Computed values

TaRu2Ag [Fm-3m], at 20 GPa by DFT-PBEsol => lattice parameter along the a axis 6.085 Å, ρ_calc 14.48 g/cm³, average distance from each atom to its closest neighbor 2.635 Å, min. Ta–1NN distance 2.635 Å, distance from tantalum to the furthest atom in its first coordination sphere 2.635 Å, volume change -6.661 %
ordered Sn0.25Ge0.25Si0.5S2 [P3] by DFT-r2SCAN => ρ_calc 2.244 g/cm³, average distance from each atom to its closest neighbor 2.150 Å, lattice parameter along the a axis 6.126 Å, unit-cell parameter c 11.47 Å, mean distance between the S site and its first-shell neighbors 2.162 Å
In2YAlN4 [P3m1] by DFT-PBE => K_0 127 GPa
L10 PtPd, +1.5% biaxial strain in (001), no Poisson relaxation by EAM (force field) (remark: without LO-TO splitting) => maximum zone-center phonon frequency (no LO-TO splitting) 181 cm-1